Computed values

When Pb₆Sc₇Hf₈N₁₂ in P3̄m1 is calculated with r2SCAN meta-GGA, the mass density is 9.98 g/cm^3, the formation energy with respect to competing phases is 68 meV per atom, the cohesive energy per atom is 6.17 eV/atom and the density of states at the Fermi level is 0.23 per eV per atom.
When InZrN₂ in R3̄m is calculated with r2SCAN meta-GGA, the mass density is 7.74 g/cm^3, the cohesive energy per atom is 5.13 eV/atom and the density of states at the Fermi level is 0.39 per eV per atom.
When W₂Re₃O₂N₈H₅ in Cm is calculated with r2SCAN+rVV10, the mass density is 9.77 g/cm^3 and the cohesive energy per atom is 5.47 eV/atom.
We ran r2SCAN meta-GGA on LiBa₂LuH₄O₂ in P4/mmm and found that its mass density is 5.52 g/cm^3 and its cohesive energy per atom is 4.11 eV/atom.
When Bi₂ZnTiMoO₉ in C2 is calculated with r2SCAN+rVV10, the mass density is 7.12 g/cm^3, the formation energy with respect to competing phases is 56 meV per atom and the cohesive energy per atom is 5.17 eV/atom.
When FeCo₃Al₂ in P3̄m1 is calculated with r2SCAN meta-GGA, the mass density is 7.02 g/cm^3, the formation energy with respect to competing phases is 26 meV per atom, the cohesive energy per atom is 4.75 eV/atom and the density of states at the Fermi level is 0.34 per eV per atom.
When (AsF5)15(COF4) in Cm is calculated with rev-vdW-DF2, the mass density is 3.03 g/cm^3 and the formation energy with respect to competing phases is 20 meV per atom.
We ran r2SCAN meta-GGA on Sc₃GeN in Pm3̄m and found that its mass density is 4.48 g/cm^3, its formation energy with respect to competing phases is 85 meV per atom, its cohesive energy per atom is 5.44 eV/atom and its density of states at the Fermi level is 0.56 per eV per atom.
We ran r2SCAN meta-GGA on Al2VO4 in Imma and found that its mass density is 4.19 g/cm^3, its formation energy with respect to competing phases is 71 meV per atom and its cohesive energy per atom is 6.27 eV/atom.
We ran r2SCAN meta-GGA on NiAuPb₃ in P2₁/m and found that its mass density is 12.07 g/cm^3, its formation energy with respect to competing phases is 60 meV per atom, its cohesive energy per atom is 3.30 eV/atom and its density of states at the Fermi level is 0.42 per eV per atom.
We ran r2SCAN meta-GGA on TlHfF₇ in P2₁ and found that its mass density is 6.45 g/cm^3, its formation energy with respect to competing phases is 42 meV per atom and its cohesive energy per atom is 4.73 eV/atom.
When Ta5Zn in Cmmm is calculated with r2SCAN meta-GGA, the mass density is 15.31 g/cm^3, the formation energy with respect to competing phases is 37 meV per atom, the cohesive energy per atom is 6.89 eV/atom and the density of states at the Fermi level is 0.70 per eV per atom.
When Ba₂Sr₂BiNi₈V₇O₃₂ in P1 is calculated with r2SCAN+U, the mass density is 5.19 g/cm^3 and the formation energy with respect to competing phases is 28 meV per atom.
When antiperovskite MgCo₃C is calculated with r2SCAN meta-GGA, the mass density is 6.62 g/cm^3, the formation energy with respect to competing phases is 53 meV per atom, the cohesive energy per atom is 4.65 eV/atom and the density of states at the Fermi level is 0.38 per eV per atom.
We ran r2SCAN+U on LiBaCuF₆ in P312 and found that its mass density is 4.13 g/cm^3 and its formation energy with respect to competing phases is 20 meV per atom.
We ran r2SCAN+rVV10 on VMnSn2Sb2 in F222 and found that its mass density is 7.93 g/cm^3, its formation energy with respect to competing phases is 106 meV per atom, its cohesive energy per atom is 3.55 eV/atom and its density of states at the Fermi level is 0.45 per eV per atom.